With r2SCAN, we obtain for a (110)-oriented Cu2SiSe3 surface (space group No. 36) (terminated by CuSiSe2 over Cu2Se2) a Cu surface-atom displacement along the outward normal, referenced to the slab center of -0.64 Å, a Si surface-atom displacement along the outward normal, referenced to the slab center of -0.69 Å and a Se surface-atom displacement along the outward normal, referenced to the slab center of 0.14 Å.
With r2SCAN with HSE06 band edges, we obtain for Li on Zn's site in ZnSn2O5 (space group Cmcm) an unpaired electron number in the q = +1 state of 0.00, an unpaired electron number in the q = 0 state of 1 and an unpaired electron number in the q = -1 state of 0.00.
With HSE06, we obtain for La on Zr's site next to La on Zr's site in monoclinic ZrO2 (space group P21/c) (remark: the host may rearrange around La_Zr–La_Zr(0)) an association energy (energy released on pairing) for (La_Zr–La_Zr) (q = 0) from La_Zr (q = 0) + La_Zr (q = 0) of 0.85 eV.
Calculations on the (001) surface of TeSeO (space group P21/m) (ending in Se over Te, from the bulk band edges) with r2SCAN+rVV10 yield an ionization energy of 6.03 eV.
With HSE06, we obtain for La on Hf's site next to Mg on Hf's site in HfO2 (space group Pca21) a spin magnetic moment in the 0 charge state of 1 μB, a spin magnetic moment in the -1 charge state of 0 μB and a spin magnetic moment in the -3 charge state of 0 μB.
Calculations on a La dopant on a Sr site (La_Sr) in SrMoO4 (space group No. 14) with r2SCAN with HSE06 band edges (remark: further charges may be stable) yield a (+1/0) level relative to the valence band maximum of 4.81 eV and a (+1/0) level's depth below the conduction band minimum of 0.93 eV.
Calculations on a (111)-oriented MnRu surface (space group No. 221) (terminated by half a plane of Ru over Mn) with r2SCAN yield a γ_surf of 2.74 J m⁻².
With HSE06, we obtain for a Ge antisite on the Se site (Ge_Se) in olivine-type Mg2GeSe4 (8d site (0.17, 0.52, 0.25)) a (+3/+2) level relative to the valence band maximum of 0.14 eV, a (+3/+2) level's depth below the conduction band minimum of 2.29 eV, a (+2/0) level relative to the valence band maximum of 1.22 eV, a (+2/0) level's depth below the conduction band minimum of 1.21 eV, a (0/-1) level relative to the valence band maximum of 1.96 eV and a (0/-1) level's depth below the conduction band minimum of 0.46 eV.
Calculations on the (001) surface of GeSb4S7 (space group P21/m) (ending in S over Ge and, on the other side, ending in S over Sb) with r2SCAN+rVV10 yield a mean E_surf of 0.21 J m⁻² and a mean direction-averaged surface stress (tensile positive) of 0.2 N/m.
With r2SCAN+U, we obtain for a randomly substituted solid solution of Ba2Mn0.25Zn0.75ReO6 (space group No. 225) a mixing energy of -0.9 meV/atom, a regular solution parameter Ω of -0.045 eV per shared site, a total spin moment per atom of 0.02 μ_B/atom, a ρ of 7.66 g/cm³ and an excess volume relative to Vegard's law of 0.2 %.
Calculations on the (001) surface of ThCr2Si2-type SrPd2Sb2 (space group I4/mmm) (ending in Sr over Sb and, on the other side, ending in Sb over 2 Pd) with r2SCAN yield a mean E_surf of 0.76 J m⁻² and a mean direction-averaged surface stress (tensile positive) of 0.4 N/m.
Calculations on a vacant P site (Va_P) in ordered In0.5Al0.5P (space group No. 115) with r2SCAN with HSE06 band edges yield a PL FWHM (300 K, hole capture, initial charge 0) of 0.31 eV.